Calculated properties

When rhombohedral La4Ti3O12(10-14) with an orthorhombic CaZrO3(010) overlayer is calculated with r2SCAN+rVV10, the ideal work of separation is 1.73 J/m^2, the shortest interfacial contact distance is 1.96 Å and the interface dipole is 0.353 eV.

We ran r2SCAN+rVV10 on hexagonal Ru(10-10) with a cubic TiC(100) overlayer and found that its ideal work of separation is 3.89 J/m^2, its shortest interfacial contact distance is 1.99 Å and its Φ(TiC) − Φ(Ru) is -0.226 eV.